Calculated properties

PBEsol+D3(BJ) predicts that AgC$_{2}$Na (P4/mmm, no. 123) (remark: doubtful: it includes the strain energy of another functional's geometry) has an energy of formation of 0.58 eV per atom.
r²SCAN-L predicts that Mo$_{2}$Nb$_{3}$Si$_{4}$V (Amm2, no. 38) (remark: doubtful: it includes the strain energy of another functional's geometry) has an energy of formation of -0.47 eV per atom.
r²SCAN predicts that Al$_{6}$Ta$_{5}$ (Cmmm, no. 65) has an energy of formation of -0.23 eV per atom.
BEEF-vdW predicts that Ti2NbNi3Cu3Al3 (Imm2) has an energy of formation of -0.42 eV per atom.
BEEF-vdW gives DyTi2Ga4 (I4/mmm) (remark: doubtful: it includes the strain energy of another functional's geometry) an energy of formation of -0.47 eV per atom.
r²SCAN+rVV10+SOC gives CuHfPd$_{2}$ (P4/mmm, no. 123) (remark: doubtful: it includes the strain energy of another functional's geometry) an energy of formation of -0.57 eV per atom.
MS-B86bl predicts that Ru4AuAl5 (P4/mmm) (remark: doubtful: it includes the strain energy of another functional's geometry) has an energy of formation of -0.70 eV per atom.
PET-OMat-S (machine-learned potential) gives Hf6InGaN (F-43m) an energy of formation of -0.53 eV per atom.
r²SCAN predicts that FeGa$_{3}$Ge$_{2}$La$_{3}$ (P$\bar{6}$2m, no. 189) has an energy of formation of -0.59 eV per atom.
BEEF-vdW predicts that Ti3MoC4 (I4/mmm) (remark: doubtful: it includes the strain energy of another functional's geometry) has an energy of formation of -0.70 eV per atom.
GGA-PBEsol predicts that Al$_{3}$Hf$_{3}$PdRh$_{2}$ (P$\bar{6}$2m, no. 189) has an energy of formation of -0.82 eV per atom.
optB88-vdW gives Ca$_{3}$NiPd (P2$_{1}$/m, no. 11) an energy of formation of -0.47 eV per atom.
HSE06+D3(BJ) predicts that ordered InSe$_{1.25}$S$_{0.75}$ (Cm, no. 8) has an energy of formation of -0.53 eV per atom.
GGA-PBEsol gives Ag$_{7}$Au$_{2}$Cu (Pm, no. 6) an energy of formation of 0.00 eV per atom.
GGA-PBEsol predicts that Pt2SnBi (P-6m2) has an energy of formation of -0.40 eV per atom.
vdW-DF2 gives MgPd$_{3}$ScY (I4/mmm, no. 139) an energy of formation of -0.89 eV per atom.
r²SCAN gives La3Rh2PtSn3 (P-62m) an energy of formation of -1.00 eV per atom.
When O3Sc2 (Ia-3) is measured, the formation enthalpy is -3.9604 eV/atom. LDA gives Gd2S3-type O$_{3}$Sc$_{2}$ (remark: doubtful: it includes the strain energy of another functional's geometry) an energy of formation of -3.83 eV per atom.
r²SCAN gives Ge$_{2}$La$_{2}$Pd (C2/m, no. 12) an energy of formation of -1.00 eV per atom.
SevenNet-0 (machine-learned potential) predicts that CoGaNbRh (I$\bar{4}$m2, no. 119) (remark: doubtful: it relaxed to a cell whose proportions differ from the given one's by over 8%) has an energy of formation of -0.44 eV per atom.
rVV10 predicts that AlPSiS (P3m1) has an energy of formation of -0.59 eV per atom.
PET-MAD-S 1.6 (machine-learned potential) predicts that Ge$_{3}$Ru$_{2}$ (P$\bar{4}$c2, no. 116) has an energy of formation of -0.32 eV per atom.
MACE-MPA-0 (machine-learned potential) predicts that Co$_{3}$Fe$_{3}$Pt$_{2}$ (Fmmm, no. 69) has an energy of formation of -0.10 eV per atom.
PET-OMat-S (machine-learned potential) gives Ca$_{2}$Ga$_{6}$GeSi (Amm2, no. 38) an energy of formation of -0.28 eV per atom.